Compound; Space group; System; Functional; Minimum Ge–Ge nearest-neighbor distance [angstrom]; Smallest separation between any germanium atom and its nearest molybdenum neighbour [angstrom]; Minimum Mo–Mo nearest-neighbor distance [angstrom]
Mo; Im-3m, cubic; random substitution of molybdenum by germanium, defect-to-lattice-site ratio 12.0:100; PBEsol; 2.71; 2.61; 2.60